Simulation summary

Crystal  Space group  Case  lab value  Functional  Remark  Result
cubic AlAg2Mg  Fm-3m, #225  -  -  PBE  -  length of lattice vector a 6.520 Å; volumetric mass density 6.400 g/cm3; ⟨dNN⟩ 2.823 Å; closest atom–atom distance 2.823 Å
tetragonal Cs2FI(100) surface  P4/mbm, #127  17.4 Å film  -  HSE06  -  E_vac − E_CBM 0.77 eV
orthorhombic In2PBr(100) surface  Pmn21, #31  6.2 Å film  -  RPBE  -  VBM depth below vacuum 4.54 eV
orthorhombic PbGe3  Cmcm, #63  -  -  SevenNet-0 (machine-learned potential)  doubtful: it relaxed to a cell whose proportions differ from the given one's by over 8%  formation energy per atom 0.13 eV per atom
CdCl2-type nickel(II) chloride  -  two-dimensional (2D) nanosheet, 2 layers  -  PBE+D3(BJ)  -  VBM depth below vacuum 6.54 eV
tetragonal Si2GeC  P-4m2, #115  -  -  PBE  -  mean density of states in a window of roughly ±0.4 eV centred on EF 0.186 states/eV per atom; maximum phonon frequency at Γ (simulation cell) 603.6 cm^-1
stishovite (silica)  P42/mnm, #136  (110) slab, 8.9 Å film  SiO2 (amorphous): ionisation energy = 9.4 eV  PBE  -  VBM depth below vacuum 7.70 eV
C40 tantalum disilicide(0001) surface  -  6.6 Å film  TaSi2 (P6222): work function = 4.71 eV (298 K)  r²SCAN  -  work function φ 4.21 eV
hexagonal Sc3YB8  P6/mmm, #191  C_i[0], 24-atom cell  -  PBEsol  -  mean density of states in a window of roughly ±0.4 eV centred on EF 0.287 states/eV per atom
orthorhombic PtTiGe2  Pmn21, #31  -  -  PBEsol  -  atomic volume 16.2 Å^3/atom
monoclinic BiTlF4  P21, #4  V_F[0] (site 2 of 4), 24-atom cell  -  PBE  -  net spin magnetisation per cell 1 μB
hcp platinum  -  -  -  WC  -  mean density of states in a window of roughly ±0.2 eV centred on EF 1.952 states/eV per atom; ⟨vF⟩ 3.648 10⁵ m/s